DFT results

Ba₈Cu₃Au₃Zn₂ (Fmm2), Fmm2 ordering, 100% unlike pairs; PET-OMat-S (machine-learned potential); mean atomic volume: 34.5 Å³/atom
lutetium(III) selenide (R3̄); DFT-PBEsol; calculated lowest direct bandgap: 1.920 eV
MnFe₆Al₅ (Cmmm), -3% (001) biaxial strain; MACE-MPA-0 (machine-learned potential); mean atomic volume: 11.7 Å³/atom
Sr₂LaTaO₆ (R3̄); DFT-r2SCAN; conduction-band effective mass: 0.72 mₑ
AgCu₆Ge (P6̄m2); SevenNet-l3i5 (machine-learned potential); lowest ω_opt(Γ) (< 0 if imaginary): 71.74 cm⁻¹
CrPtPd₆ (P4/mmm); PET-OMat-S (machine-learned potential); elastic constant C44: 84.77 GPa; Poisson's ratio (Voigt–Reuss–Hill average): 0.256; polycrystalline longitudinal elastic wave velocity vl: 3.884 km s⁻¹; S-wave velocity of the polycrystalline material: 2.224 km s⁻¹; Debye temperature from elastic constants: 297.9 K
C₃H₄I₂O₂ (P2₁/c), at 1 GPa; DFT (LDA); conduction-band effective mass: 2.96 mₑ
YZr2Au3 (P4/mmm); PET-OMAD-S (machine-learned potential) (remark: without LO-TO splitting); top zone-centre optical mode: 161 cm⁻¹